DFT results

compound	symmetry	theory	result	expt.
Sc2Hf5O13	P-1	r2SCAN+rVV10	D_calc 8.82 g/cm^3; decomposition energy (negative if stable) 41 meV atom⁻¹; cohesive energy 7.78 eV/atom	-
GaTaW11Se6S18	#193	r2SCAN+rVV10	D_calc 7.43 g/cm^3; decomposition energy (negative if stable) 37 meV atom⁻¹; cohesive energy 5.56 eV/atom	-
c-trizirconium tetranitride	-	DFT-r2SCAN	D_calc 7.03 g/cm^3; decomposition energy (negative if stable) 61 meV atom⁻¹; cohesive energy 6.92 eV/atom	density = 7.15 g/cm³ (cubic (c-Zr3N4))
Zr2Co3Al	#194	DFT-r2SCAN	D_calc 7.37 g/cm^3; decomposition energy (negative if stable) 117 meV atom⁻¹; cohesive energy 5.19 eV/atom; density of states at the Fermi level 0.75 per eV per atom	-
Ca2Zr4C3O3	#11	DFT-r2SCAN	D_calc 5.58 g/cm^3; decomposition energy (negative if stable) 36 meV atom⁻¹; cohesive energy 6.91 eV/atom; density of states at the Fermi level 0.09 per eV per atom	-
Ta3Sn2B4	#71	DFT-r2SCAN	D_calc 11.11 g/cm^3; decomposition energy (negative if stable) 197 meV atom⁻¹; cohesive energy 6.57 eV/atom; density of states at the Fermi level 0.37 per eV per atom	-
La5Ge3	#193	DFT-r2SCAN	D_calc 6.17 g/cm^3; decomposition energy (negative if stable) 39 meV atom⁻¹; cohesive energy 4.72 eV/atom; density of states at the Fermi level 0.68 per eV per atom	-
LaCuO2	#194	DFT-PBEsol	D_calc 5.51 g/cm^3; decomposition energy (negative if stable) 33 meV atom⁻¹	-
Hf2TaNbC4	#166	DFT-PBEsol	D_calc 12.21 g/cm^3; decomposition energy (negative if stable) 1 meV atom⁻¹; density of states at the Fermi level 0.29 per eV per atom	-
Pt4Ag4Ga	R-3m	revTPSS	D_calc 14.54 g/cm^3; density of states at the Fermi level 0.37 per eV per atom	-
AcPtGa3	#107	DFT-r2SCAN	D_calc 9.99 g/cm^3; decomposition energy (negative if stable) 6 meV atom⁻¹; cohesive energy 4.42 eV/atom; density of states at the Fermi level 0.42 per eV per atom	-
LaVC2	#62	DFT-r2SCAN	D_calc 6.34 g/cm^3; decomposition energy (negative if stable) 152 meV atom⁻¹; cohesive energy 6.27 eV/atom; density of states at the Fermi level 0.08 per eV per atom	-
Cs2MgAuAs	#194	DFT-r2SCAN	D_calc 4.87 g/cm^3; decomposition energy (negative if stable) 130 meV atom⁻¹; cohesive energy 2.39 eV/atom	-
alpha-TiNI	Pmmn	rev-vdW-DF2	D_calc 5.01 g/cm^3; decomposition energy (negative if stable) 30 meV atom⁻¹	-
La12BiMg3Al5Se27	#143	DFT-r2SCAN	D_calc 5.45 g/cm^3; decomposition energy (negative if stable) 37 meV atom⁻¹; cohesive energy 4.79 eV/atom	-
FeSi22O44(PO4)	#1	PBE0	D_calc 2.58 g/cm^3; decomposition energy (negative if stable) 26 meV atom⁻¹	-